Computed values

DFT (r2SCAN) predicts that the (101) surface of Pr2Ni2Sn (space group Immm) (ending in Sn over Pr and, on the other side, ending in Pr over 2 Ni) has a mean surface energy of 1.29 J/m² and a mean tensile surface stress averaged over directions of 1.3 N/m.

DFT (r2SCAN) predicts that the (10-11) surface of Zn2SiO4 (space group R-3) (ending in O (out of 3 O) over Zn, Si, O, Zn (out of ZnO) and 2 O, from the bulk band edges) has an electron affinity of 4.4 eV.